When the recoil ejection of SiO from the surface of Si0.5Ge0.5(100)-(2 × 1) with singly H-capped dimer atoms and 6.5 × 10¹⁴ cm⁻² of added O (outward-normal kick to the whole SiO group incl. shared ligands, 1 Si-Ge, 2 Si-O and 1 O-Si bonds to the surface, Si 2.45 Å below the highest atom, 1.22 nm² cell, 0 K, one trajectory, 17.73 eV recoil) is calculated with r²SCAN molecular dynamics, the magnetic moment within the SiO's atomic spheres (at 6.22 fs) is 0.00 μB, the magnetic moment within the SiO's atomic spheres (at 13.17 fs) is 0.00 μB, the magnetic moment within the SiO's atomic spheres (at 21.6 fs) is 0.00 μB, the magnetic moment within the SiO's atomic spheres (at 32.1 fs) is 0.00 μB, the magnetic moment within the SiO's atomic spheres (at 44.1 fs) is 0.00 μB and the magnetic moment within the SiO's atomic spheres (at 61.56 fs) is 0.00 μB.